| Compound | Space group | Case | Theory | Remark | Result |
|---|---|---|---|---|---|
| Rb2HgUCl6 | P21/m | - | r2SCAN+rVV10 | - | sizes of spin moments (with spin-orbit coupling, U) 1.75 μB; net spin moment (with spin-orbit coupling) 1.89 μB per formula unit |
| Ba2LaBiO6 | C2/m | W on Bi's site, in the growth that favours it most | r2SCAN with HSE06 band edges | - | formation energy with Fermi level in mid gap -0.37 eV |
| CaAgSi | P-6m2 | - | r2SCAN | - | daylight through a 10 nm film 26 % |
| LiVO2(TeO3) | P212121 | V on Te's site, in the growth that favours it most | r2SCAN with HSE06 band edges | - | formation energy with Fermi level at valence band top (charge +1) -1.22 eV; formation energy with Fermi level at valence band top (charge 0) 1.35 eV; formation energy with Fermi level at valence band top (charge -1) 4.21 eV |
| Ca4HoO(BO3)3 | Cm | temperature: 300 K | r2SCAN | - | four phonon percent of heat carrying phonons scattering 23; tunnelling percent of conductivity 30 |
| lanthanum oxysulphate | C2/c | Ca substitutional on La (Ca_La), optimal growth conditions for forming the defect | r2SCAN with HSE06 band edges | further charges may be stable | formation energy with Fermi level at valence band top (charge +2) -0.66 eV; formation energy with Fermi level at valence band top (charge +1) 0.37 eV |
| Fe(CO3)(O2) | P1 | - | r2SCAN + SOC | - | magnetic anisotropy constant 0.38 MJ/m³; magnetic anisotropy energy 0.18 meV per magnetic atom |
| AgCu2SbSe4 | I-42m | - | HSE06 + SOC | - | undoped conductivity over relaxation time (300 K) 0.0052 ×10¹⁸ per Ω m s; undoped conductivity over relaxation time (600 K) 0.19 ×10¹⁸ per Ω m s; undoped conductivity over relaxation time (900 K) 0.78 ×10¹⁸ per Ω m s |
| MgPt3In5 | C2/c | - | r2SCAN | - | field gradient Vzz (Mg) -0.14 ×10²¹ V/m² |
| CaNiIrSi2 | I-4m2 | 193Ir Mössbauer parameters | r2SCAN | - | quadrupole splitting (Ir) -1.30 mm/s; field gradient Vzz (Ir) -8.40 ×10²¹ V/m²; field gradient's asymmetry (Ir) 0.02 |
| BaZrN2 | P4/nmm | Zr-on-Ba antisite defect (Zr_Ba), optimal growth conditions for forming the defect | r2SCAN with HSE06 band edges | further charges may be stable | formation energy with Fermi level at valence band top (charge +1) 0.66 eV |
| P4/nmm WO3(001) on I-42m NiSi3P4(100) | - | - | r2SCAN+rVV10 | - | work of separation 0.58 J/m² |